DFT results

HSE06 predicts that a neutral Se vacancy defect (next to 2 Mo and 1 Pt) in a sheet of PtVMoSe₆ (supercell of 27 atoms) has a DOS within ~0.4 eV of E_F of 0.285 states/eV per atom.
PBEsol predicts that W₄CoCuAl₁₀ (space group P4/mmm) has a DOS within ~0.4 eV of E_F of 0.352 states/eV per atom, a spin polarization near E_F of -36.78 %, a Voigt–Reuss–Hill shear modulus of 105.4 GPa, a VRH Young's modulus of 261.0 GPa, an elastic constant C11 of 264.7 GPa and an elastic constant C12 of 152.6 GPa.
MS-B86bl gives diplatinum silicide (space group P31m) a DOS within ~0.4 eV of E_F of 0.191 states/eV per atom.
r²SCAN gives Sn substituting for Zr (site 3 of 3) in ScZr5N6 (space group C2/m) (1 in 15) a DOS within ~0.4 eV of E_F of 0.286 states/eV per atom.
rev-vdW-DF2 predicts that Hf2STe3 (space group C2/m) has a DOS within ~0.4 eV of E_F of 0.230 states/eV per atom.
optB88-vdW predicts that Y₅Si₃ (space group P6₃/mcm) has a DOS within ~0.4 eV of E_F of 0.671 states/eV per atom.
WC gives Ta₄NbV₂ (space group P2₁/m) a DOS within ~0.4 eV of E_F of 1.419 states/eV per atom.
HSEsol predicts that Y substituting for Hf (7-fold site) in Hf5AgSn3 (space group P63/mcm) (1 in 20) has a DOS within ~0.4 eV of E_F of 0.534 states/eV per atom.
r2SCAN+SOC gives a neutral In antisite on the Sc site in ScCuIn (space group P31m) (supercell of 27 atoms) a DOS within ~0.4 eV of E_F of 0.411 states/eV per atom.
HSE12s gives a neutral Ge vacancy defect in Ca₂Ir₂GeSi (space group P4mm) (supercell of 24 atoms) a DOS within ~0.4 eV of E_F of 0.401 states/eV per atom.
EV93 predicts that Lu replacing Y in Y₃Sc₂Sb₃ (space group P6₃/mcm) (1 of 12 replaced) has a DOS within ~0.4 eV of E_F of 0.797 states/eV per atom.
vdW-DF3-opt2 gives a neutral Ru antisite on the Sn site in L21 ZrRu₂Sn (supercell of 32 atoms) (remark: doubtful: the average over energy may be far from the value at the Fermi level itself, and can even change the other way) a DOS within ~0.4 eV of E_F of 0.414 states/eV per atom.
mBEEF predicts that Pt₂Ni₂GeSi (space group P4mm) has a DOS within ~0.4 eV of E_F of 0.197 states/eV per atom.
PBEsol gives neutral interstitial Ga in La₃CoGa₃Ge₂ (space group P31m) (supercell of 27 atoms) a DOS within ~0.4 eV of E_F of 0.534 states/eV per atom, a net spin magnetic moment per cell of 0.000 μ_B and a largest local spin magnetic moment μ_spin of 0.000 μ_B.
PBEsol gives Sc₆InAl₅ (space group C2/m) a DOS within ~0.4 eV of E_F of 0.545 states/eV per atom.
PBEsol gives HfZr₂Rh₂NiAl₃ (space group Cm) a DOS within ~0.4 eV of E_F of 0.552 states/eV per atom.